First-principles data

HSE predicts that cobalt platinum silicide (CoPt3Si8) in Pm-3m (remark: without LO-TO splitting) has an ω_max(Γ) of 439 cm-1.
MACE-MPA-0 (machine-learned potential) predicts that hafnium ruthenium copper silicide (HfRuCuSi2) in I-4m2 (+1.5% biaxial strain in the (001) plane) (remark: without LO-TO splitting) has an ω_max(Γ) of 465 cm-1.
MACE-MPA-0 (machine-learned potential) predicts that LiRbH2I4 in I222 (remark: without LO-TO splitting) has an ω_max(Γ) of 928 cm-1.
r²SCAN predicts that LiNa3H4S4 in P1 (on the lattice of Na3LiH4Se4) (remark: without LO-TO splitting) has an ω_max(Γ) of 2658 cm-1.
GGA-PBEsol gives HgAu2GeS2Te2 in C2 (on the lattice of Ag2HgGeS2Te2) (remark: without LO-TO splitting) an ω_max(Γ) of 314 cm-1.
GGA-PBEsol gives cadmium mercury zinc telluride (CdHg2ZnTe4) in P3m1 (remark: without LO-TO splitting) an ω_max(Γ) of 176 cm-1.
PET-MAD-S 1.6 (machine-learned potential) gives Zr2AgAuZn2 intermetallic in P-6m2 (remark: without LO-TO splitting) an ω_max(Γ) of 214 cm-1.
r²SCAN predicts that La6Sb2Se3S in C2 (remark: without LO-TO splitting) has an ω_max(Γ) of 217 cm-1.
GGA-PBEsol gives D022 Pd3Nb (+1.8% shear strain between [110] and [001]) (remark: without LO-TO splitting) an ω_max(Γ) of 211 cm-1.
PET-MAD-S 1.6 (machine-learned potential) predicts that lanthanum palladium silicide (LaPdSi) in P6_3/mmc (remark: without LO-TO splitting) has an ω_max(Γ) of 276 cm-1.
CHGNet 0.3.0 (machine-learned potential) gives La6Sb3Se2S in C2/m (+3% uniaxial strain along [010]) (remark: without LO-TO splitting) an ω_max(Γ) of 175 cm-1.
r²SCAN gives cesium potassium palladium germanide (CsKPdGe2) in P-6m2 (remark: without LO-TO splitting) an ω_max(Γ) of 389 cm-1.
GAM gives cubic double perovskite strontium aluminum tantalate (remark: without LO-TO splitting) an ω_max(Γ) of 808 cm-1.
DFT-LDA predicts that MgLuYAl intermetallic in F-43m (remark: without LO-TO splitting) has an ω_max(Γ) of 248 cm-1.
rVV10 gives Zr3S4Te2 in P-3m1 (+0.5% biaxial strain in the (0001) plane) (remark: without LO-TO splitting) an ω_max(Γ) of 301 cm-1.
rVV10 predicts that Mo2SSe2Te in Pm (+2% biaxial strain in the (001) plane, other dimensions held) (remark: without LO-TO splitting) has an ω_max(Γ) of 365 cm-1.